DFT results

compound	space group	system	method	remark	energy of substitution [eV]
orthorhombic AlP	No. 44	S substituting for P (S(P)), -1% biaxial strain in the (110) plane, 1/16 doping	LAK	doubtful: it includes the strain energy of another functional's geometry	0.7
monoclinic Mo3S5Se3W	No. 8	Cr substituting for Mo (Cr(Mo)) (site 1 of 3), 1 out of 6	PBE	doubtful: it includes the strain energy of another functional's geometry	0.9
CSZr2 MAX phase	-	B substituting for C (B(C)), 1 out of 8	LDA	doubtful: it includes the strain energy of another functional's geometry	0.7
trigonal CdO3Zn2	No. 156	Ga substituting for Cd (Ga(Cd)) (site 2 of 2), 1 out of 6	PET-MAD-S 1.6 (machine-learned potential)	-	-2.7